Computed values

| compound | symmetry | case | theory | remark | ΔH_f [eV/atom] | measured |
|---|---|---|---|---|---|---|
| Ti₃Ag₃Au | Cmmm, #65 | - | DFT-PBEsol | - | -0.16 | - |
| Pt7AuSn | Imm2 | - | SCAN+rVV10 | - | -0.11 | - |
| In7AlSb8 | Pmm2 | - | hybrid DFT (HSE06) | doubtful: it includes the strain energy of another functional's geometry | 0.01 | - |
| ScTi₃Bi₂P₂ | P-6m2, #187 | P3m1-type order, 28% pairs of dissimilar atoms | r2SCAN+SOC | doubtful: a label or description may not fit the structure that was computed | -0.93 | - |
| MnRuP | P-62m, #189 | - | DFT (r2SCAN) | not the ground state | -0.67 | - |
| Ir₆InAl | P4/mmm, #123 | - | hybrid DFT (HSE06) | - | -0.17 | - |
| AuAgSn4 | Imma | - | DFT (r2SCAN) | - | 0.04 | - |
| YScAu₂Ge₂ | P3m1, #156 | - | DFT-PBEsol | - | -0.86 | - |
| Pb₄S₂SeTe | P3m1, #156 | - | MACE-MPA-0 (machine-learned potential) | - | -0.40 | - |
| Sr₂AlNbO₆ | P4/mmm, #123 | - | DFT (r2SCAN) | - | -3.29 | - |
| NbMoSiC₃ | P3m1, #156 | - | DFT-PBEsol | - | 0.23 | - |
| MoO₂ | Pa-3, #205 | - | LAK | doubtful: it includes the strain energy of another functional's geometry | -2.09 | MoO2 (P21/c): formation enthalpy = -588.7 kJ/mol (298 K) |